cubic germanium(IV) nitride in I-43d, neutral germanium-site vacancy (V<sub>Ge</sub>), 28-atom cell; GGA-PBEsol; total spin magnetic moment of the cell: 4.001 μB; largest single-site spin moment (m<sub>max</sub>): 0.466 μB
titanium(IV) sulfide, neutral titanium-site vacancy (V<sub>Ti</sub>) in a sheet, 48-atom cell; HSE (remark: doubtful: a hybrid seldom loses a moment, so this one has probably kept a false state from its start); total spin magnetic moment of the cell: 0.000 μB; largest single-site spin moment (m<sub>max</sub>): 0.000 μB